First-principles data

compound; symmetry; theory; result
TaCuSi; Pnma; r²SCAN; "elastic constant (C44) 124 GPa; elastic constant (C55) 106 GPa; elastic constant (C66) 134 GPa"
MnCrSbF6; C2/c; r2SCAN+U; "shear modulus 13.1 GPa; Young's modulus 36.0 GPa; Poisson ratio 0.37; density 3.88 g/cm³; hydrostatic bulk modulus 39.9 GPa; universal anisotropy index 3.1"
Ca4Pt3; R-3m; r²SCAN; nearest neighbours (Ca–Pt) 2.99 Å
Ba2CeThP4; P2/m; r2SCAN+rVV10; "electrons per atom (filled shells, Ba 5p) 6.0; band centre from the valence band top (filled shells, Ba 5p) -12.54 eV; electrons per atom (filled shells, Ce 5d) 2.2; electrons per atom (filled shells, Ce 4f) 1.0; band centre from the valence band top (filled shells, Ce 4f) -0.48 eV; electrons per atom (filled shells, Th 6d) 2.5"
C5H6AgClN2O4; P-1; r2SCAN+rVV10; "shear modulus 6.6 GPa; Young's modulus 17.7 GPa; Poisson ratio 0.35; density 2.47 g/cm³; hydrostatic bulk modulus 17.6 GPa; universal anisotropy index 4.3"
Sr8Sb5I; I-4; r2SCAN+rVV10; "mean Bader basin volume (Sr) 21.7 Å³; mean Bader basin volume (Sb) 55.0 Å³; mean Bader basin volume (I) 49.7 Å³"
FrAu; Cmcm; r²SCAN; "colour CIELAB (L*) 61; colour CIELAB (a*) 0.00; colour CIELAB (b*) -2; colour CIELAB (C*) 2"
Ca4AgGa; C2/c; r²SCAN; "field gradient Vzz (Ag) 7.92 ×10²¹ V/m²; field gradient's asymmetry (Ag) 0.11; field gradient Vzz (Ga) 5.75 ×10²¹ V/m²; field gradient's asymmetry (Ga) 0.37; quadrupole coupling size (Ga) 23.8 MHz; highest NQR line (Ga) 12.1 MHz"
Na2MgSn; P6_3/mmc; r²SCAN; "shear modulus 21.1 GPa; Young's modulus 49.8 GPa; Poisson ratio 0.18; density 2.85 g/cm³; hydrostatic bulk modulus 24.7 GPa; universal anisotropy index 0.60"
NH4H2PO2; Cmme; r2SCAN+rVV10; "nearest neighbours (N–H) 1.04 Å; nearest neighbours (H–P) 1.41 Å; nearest neighbours (P–O) 1.51 Å"
Na3AgPu2S6; C2/m; r²SCAN; "energy above hull 10 meV/atom; cohesive energy 4.03 eV/atom; density 5.28 g/cm³; formation energy with spin-orbit coupling -1.520 eV/atom"
Sc4TiAs5; I4/m; r²SCAN; elastic constant (C16) 19.6 GPa
Na3SmTm2O6; C2/m; r²SCAN; volume 14 Å³ per atom
Ra2La3Cu2AmO10; Amm2; r2SCAN+U; magnetisation 0.17 T
CaScGaS4; Imma; r²SCAN; volume 22 Å³ per atom
Ba3In2As4; C2/m; HSE06; calculated band gap 0.5 eV